Computed values

r²SCAN+rVV10 gives the band of the Ge-Cl stretch of Cl bonded to Ge (one mode per cell) at the reacting site before the step H* + Cl* → HCl(g) (at neighbouring atoms of two dimers in one row (Si-H and Ge-Cl)) on (2×1)-reconstructed Si(001) with all other surface sites left bare (simulation cell of 2.4 nm²) a harmonic wavenumber of 372 1/cm and a ν̃_harm with H replaced by ²H of 372 1/cm. r2SCAN predicts that a defect pair of silicon-site carbon and oxygen-site sulfur in quartz (SiO<sub>2</sub>) (P3<sub>2</sub>21) (charge 0, C1 symmetry, local vibrational mode: the 2nd highest of 3, in a phonon gap) (remark: its lab check passed, but had no case like this; may lie within the host's longitudinal optical band) has a harmonic wavenumber of 907 1/cm and a harmonic frequency with ¹³C substituted for ¹²C at the defect C atom of 896 1/cm.